Simulation summary

| Crystal | Space group | System | Method | Remark | Result |
|---|---|---|---|---|---|
| aqueous conversion of [Hg(NH3)(H2O)5]²⁺ (distorted octahedral, singlet) to [Hg(NH3)(H2O)]²⁺ (linear, singlet) | - | H₂O(l) used to balance the equation | r²SCAN-D4/SMD//B3LYP-D4 with no outer waters | not checked against measurements | standard-state Gibbs free energy change (25 °C) 21.7 kJ/mol |
| the reaction Si2H6* → 2 SiH3* on Mo(110) precovered with 8.0 O per nm² | - | 1.12 nm² cell | r²SCAN+rVV10//rev-vdW-DF2 | not checked against measurements; the layer rearranges into a higher form than its reference, and a lower one may exist; an adsorbate has partly split; an adsorbed state may be short-lived; it may split as it lands | reaction energy at infinite separation of the adsorbed species -0.37 eV |
| amorphous Ta2O5 with 4.7 OH per nm² | - | reaction O-H* + MoCl5 → O-MoCl4* + HCl, 1.27 nm² cell | HSE06-D3(BJ)//r²SCAN+rVV10 | r2SCAN+rVV10 missed its lab check on barriers; a higher saddle may lie on the way; includes a surface proton's move; one patch of a glass that a learned potential made; other bonds change too; the slab has a lower form | energy barrier with respect to the adsorbed state 0.33 eV |
| the gas-phase dissociative ionization e⁻ + CF2Br → CF2⁺ + Br + 2 e⁻ | - | - | r²SCAN-D4//ωB97X-D3(BJ) | not checked against measurements | reaction threshold energy from thermochemistry at 0 K 12.85 eV |
| low-density a-InGaZnO4 (ρ = 5.24 g/cm³) | - | In atom (with a share of the trapped electrons; neighbours O at 2.11, 2.15 and 2.17 Å; nearest metal Ga at 2.61 Å; 3.44 Å from the defect) at an O vacancy holding one H (charge -1; as H on metal; the missing O was bonded to 2 Ga and 1 Zn; nearest metals Ga at 1.7 Å, Ga at 1.8 Å, Zn at 3.1 Å, Zn at 3.3 Å and In at 3.4 Å) | r2SCAN | not checked against measurements; a learned potential made the glass; metals trap two of the electrons, and in HSE06 such forms are almost never as stable as charge +1; without the cell's charged background, about 0.2 eV higher per unit of positive charge; with the core hole its sign may differ | ΔEB(In 1s, initial state) with respect to the pristine-film In average 0.34 eV; initial-state ΔBE(In 1s) vs. the same atom without the defect -0.22 eV |
| IrSi | Pnma | (001) facet, outer planes as cut: Si/Ir/Ir/Si at depths of 0.0/0.9/1.4/2.3 Å, axes: 5.6 × 3.3 × 6.3 Å | optB88-vdW//rev-vdW-DF2 | not checked against measurements | surface energy σ 2.21 J m⁻² |
| single Mo adatom on Cu(100) with Pd in a quarter of its top layer | - | - | transition-state theory on RPBE with r²SCAN+rVV10's prefactor | not checked against measurements; the added element's arrangement is assumed | surface-diffusion hop rate per path, lowest-barrier direction, 25 °C 39000 s⁻¹; surface-diffusion hop rate per path, lowest-barrier direction, 100 °C 1.5e+06 s⁻¹; surface-diffusion hop rate per path, lowest-barrier direction, 250 °C 9.4e+07 s⁻¹; surface-diffusion hop rate per path, lowest-barrier direction, 400 °C 9.4e+08 s⁻¹ |
| the reaction CH2C* → CHC* + H* on Si-terminated hexagonal MoSi2(10-11) | - | - | RPBE//rev-vdW-DF2 | not checked against measurements | reaction energy at infinite separation of the adsorbed species 0.16 eV |
| gaseous GaBr3(NHMe2)⁺ | - | doublet, cation of: tribromo(dimethylamine)gallium | ωB97X-D3(BJ) | - | Hirshfeld charge on Ga 0.42 e; lowest Br Hirshfeld atomic charge -0.07 e; highest Hirshfeld charge on any Br atom 0.09 e; Hirshfeld charge on the dimethylamine ligand 0.49 e; Hirshfeld spin on Ga 0.01; min. Hirshfeld spin on one Br atom 0.00 |
| a-InGaO (In:Ga = 3:1) | - | O atom (of a hydroxyl; neighbours In at 2.15 Å (which has 5 O), In at 2.19 Å (5 O); H at 0.982 Å; 0.98 Å from the defect) at interstitial H (charge -1; as a hydroxyl; nearest metals In at 2.7 Å, In at 2.7 Å, In at 2.7 Å, Ga at 2.8 Å and In at 3.2 Å) | HSE06 ΔSCF on r²SCAN geometries | a learned potential made the glass; metals trap two of the electrons, and in HSE06 such forms are almost never as stable as charge +1; includes a lasting rearrangement of the glass; without the cell's charged background, about 0.2 eV higher per unit of positive charge | O 1s core-level binding energy shift relative to the O average in the defect-free film 1.32 eV |
| reaction IrO(cod)* → Ir(cod)* + O* on Ir(111) | - | cod: 1,5-cyclooctadiene | harmonic transition-state theory on rev-vdW-DF2 | this method missed its lab check on barriers | base-10 logarithm of the forward reaction rate constant in s⁻¹ at 200 °C 12.5; base-10 logarithm of the forward reaction rate constant in s⁻¹ at 300 °C 12.6; base-10 logarithm of the forward reaction rate constant in s⁻¹ at 400 °C 12.7; log10 of the reverse rate coefficient in s⁻¹ per surface site at 300 °C, for unit coverages of the reacting species 9.7 |
| a-HfO2 | - | reaction Hf-O + NH3 → Hf-NH2 + H-O of one molecule with one Hf-O bond, for one 2.2 Å Hf–O linkage taken as typical, its attacked Hf having 6 bonds to O and its outgoing O bridging 4 Hf at 99°, 102° and 105° to the linkage | transition-state theory on r²SCAN+rVV10 | not checked against measurements; a learned potential made the glass; other bonds change too; the search is unsure in glasses with a metal; includes the molecule's move from another atom, where it may react more easily; the attacked bond doesn't fully break; no tunnelling or back reaction | intrinsic rate constant at 400 °C with the molecule in place at the bond (log10 of the value in s⁻¹) -9.1; intrinsic rate constant at 900 °C with the molecule in place at the bond (log10 of the value in s⁻¹) 0.3 |
| gas-phase reaction Al(CH3CH(CH2)CH3)I2 → AlHI2 + CH3C(CH2)CH3 | - | - | RPBE//PBE0-D3(BJ) | the same calculation in ωB97M-V missed its lab check on main-group barriers | transition-state enthalpy relative to reactants at 298 K, one step 102.4 kJ/mol |
| ferroelectric orthorhombic ZrO2 | - | lithium in an interstitial position (Li_i), chemical potentials referenced to the elemental phases | rev-vdW-DF2 with HSE06 band edges | a lower state may be missing; not checked against measurements | formation energy with the Fermi level at midgap -0.58 eV; energetically most favorable charge state, Fermi level halfway between VBM and CBM 1 e |
| an isolated pair of neutral H and N atoms | - | lowest electronic state found, relative to the separate atoms | scalar-relativistic MP2 | not checked against measurements | pair interaction energy at an interatomic distance of 0.6 Å 7.685 eV; pair interaction energy at an interatomic distance of 0.7 Å 1.493 eV; pair interaction energy at an interatomic distance of 0.8 Å -1.552 eV; pair interaction energy at an interatomic distance of 0.9 Å -2.906 eV |
| amorphous indium gallium zinc oxide with an atomic ratio of In:Ga:Zn = 1:1:2 | - | O atom (bonded to 1 In, 1 Ga and 1 Zn; 3.08 Å from the defect) at interstitial H (charge +1; as a hydroxyl; nearest metals Zn at 2.3 Å, Zn at 2.5 Å, Ga at 2.5 Å, In at 2.9 Å and Ga at 3.0 Å) | r2SCAN | such values missed their lab check; a learned potential made the glass | ¹⁷O C_Q 6.00 MHz; ηQ 0.12 |